First-principles data

1. Al2CuAg (Cm, No. 8), +1.6% [001] uniaxial strain, lateral dimensions fixed: PBEsol mean density of states in a window of roughly ±0.2 eV centred on EF 0.336 states/eV per atom, ⟨vF⟩ 9.719 10⁵ m/s
2. MoCo (R-3m), +0.75% biaxial strain in the (0001) plane: EAM (force field) energy difference ΔE with respect to the unstrained lattice 1.124 meV/atom, mean in-plane stress σ∥ (positive = tensile) 1.673 GPa
3. TiNaKO3 (C2/c, No. 15), ε_[010] = -3%, uniaxial: PBEsol energy difference ΔE with respect to the unstrained lattice 3.956 meV/atom, uniaxial stress σ (positive in tension) -2.810 GPa
4. rock-salt NbC (Fm-3m): PBE mean density of states in a window of roughly ±0.2 eV centred on EF 0.373 states/eV per atom, ⟨vF⟩ 7.989 10⁵ m/s
5. K3NaCr2O8 (P-3m1), +1% uniaxial strain along [0001]: LDA (remark: doubtful) hole effective mass mh* harmonically averaged over directions 4.065 m_e
6. NiIr3GeSi3 (Pm, No. 6): PBEsol computed band gap 0.00 eV
7. Nb3Ta2N5 (C2/m, No. 12), at 12 gigapascals: r²SCAN mean density of states in a window of roughly ±0.2 eV centred on EF 0.331 states/eV per atom
8. AlGaAsSb (R3m, No. 160), (0001)-plane biaxial strain: +2%, cell clamped out of plane: PET-OMat-S (machine-learned potential) energy difference ΔE with respect to the unstrained lattice 7.960 meV/atom, mean in-plane stress σ∥ (positive = tensile) 2.280 GPa